monoclinic (P21/c) HfO2 with Ce on 6.25% of the cation sites, with the dopants filling adjacent cation planes in turn, normal to the polar phase's b axis, stress-free, Hf30Ce2O64 cell / r2SCAN+rVV10 / ⟨Z*⟩ of Ce 5.43 e / ⟨Z*⟩ of Hf 5.17 e / ⟨Z*⟩ of O -2.59 e
Hf0.5Zr0.5O2, tetragonal, S.G. P42/nmc, 6.25% of cation sites occupied by Ce, in-plane cell vectors of the polar phase's (111) plane scaled by +2% biaxial strain, own orientation of lowest energy, one special quasi-random Hf15Zr15Ce2O64 cell / r2SCAN+rVV10 (remark: the tetragonal cell is distorted, and is tetragonal only on average) / ⟨Z*⟩ of Ce 5.42 e / ⟨Z*⟩ of Hf 5.26 e / ⟨Z*⟩ of Zr 5.35 e / ⟨Z*⟩ of O -2.66 e
ZrO2, tetragonal, S.G. P42/nmc, 25% of cation sites occupied by Ce, 0 GPa, Zr24Ce8O64 quasirandom supercell, single configuration / r2SCAN+rVV10 / ⟨Z*⟩ of Ce 5.48 e / ⟨Z*⟩ of Zr 5.57 e / ⟨Z*⟩ of O -2.77 e
ZrO2, tetragonal, S.G. P42/nmc, 6.25% of cation sites occupied by Ce, in-plane cell vectors of the polar phase's (111) plane scaled by +2% biaxial strain, own orientation of lowest energy, one special quasi-random Zr30Ce2O64 cell / r2SCAN+rVV10 / ⟨Z*⟩ of Ce 5.42 e / ⟨Z*⟩ of Zr 5.43 e / ⟨Z*⟩ of O -2.71 e
ZrO2:Ce (Pca2₁, Ce on 12.5% of cation sites), (001) film, biaxial strain ε = -2%, one quasi-random cation arrangement in a Zr28Ce4O64 cell / r2SCAN+rVV10 / ⟨Z*⟩ of Ce 5.59 e / ⟨Z*⟩ of Zr 5.44 e / ⟨Z*⟩ of O -2.73 e
monoclinic (P21/c) ZrO2 with Ce on 9.38% of the cation sites, stress-free, one quasi-random Zr29Ce3O64 cell / r2SCAN+rVV10 / ⟨Z*⟩ of Ce 5.54 e / ⟨Z*⟩ of Zr 5.35 e / ⟨Z*⟩ of O -2.68 e
m-phase HfO2 (P21/c) with a cerium content of 12.5% of all cations, in-plane cell vectors of the polar phase's (111) plane scaled by +2% biaxial strain, own orientation of lowest energy, one special quasi-random Hf28Ce4O64 cell / r2SCAN+rVV10 / ⟨Z*⟩ of Ce 5.58 e / ⟨Z*⟩ of Hf 5.22 e / ⟨Z*⟩ of O -2.63 e
HfO2:Ce (Pca2₁, Ce on 12.5% of cation sites), 0 GPa, Hf28Ce4O64 quasirandom supercell, single configuration / r2SCAN+rVV10 / ⟨Z*⟩ of Ce 5.49 e / ⟨Z*⟩ of Hf 5.27 e / ⟨Z*⟩ of O -2.65 e
Hf0.5Zr0.5O2:Ce (Pca2₁, Ce on 12.5% of cation sites), (001) film, biaxial strain ε = +2%, one quasi-random cation arrangement in a Hf14Zr14Ce4O64 cell / r2SCAN+rVV10 / ⟨Z*⟩ of Ce 5.50 e / ⟨Z*⟩ of Hf 5.31 e / ⟨Z*⟩ of Zr 5.38 e / ⟨Z*⟩ of O -2.68 e
HfO2:Ce (Pca2₁, Ce on 18.8% of cation sites), 0 GPa, Hf26Ce6O64 quasirandom supercell, single configuration / r2SCAN+rVV10 / ⟨Z*⟩ of Ce 5.51 e / ⟨Z*⟩ of Hf 5.30 e / ⟨Z*⟩ of O -2.67 e
ZrO2:Ce (Pca2₁, Ce on 12.5% of cation sites), 0 GPa, Zr28Ce4O64 quasirandom supercell, single configuration / r2SCAN+rVV10 / ⟨Z*⟩ of Ce 5.57 e / ⟨Z*⟩ of Zr 5.43 e / ⟨Z*⟩ of O -2.73 e
HfO2:Ce (Pca2₁, Ce on 3.12% of cation sites), 0 GPa, Hf31CeO64 quasirandom supercell, single configuration / r2SCAN+rVV10 / ⟨Z*⟩ of Ce 5.46 e / ⟨Z*⟩ of Hf 5.22 e / ⟨Z*⟩ of O -2.61 e
polar orthorhombic (Pca21) ZrO2 with Ce on 6.25% of the cation sites, stress-free, one quasi-random Zr30Ce2O64 cell / r2SCAN+rVV10 / ⟨Z*⟩ of Ce 5.54 e / ⟨Z*⟩ of Zr 5.41 e / ⟨Z*⟩ of O -2.71 e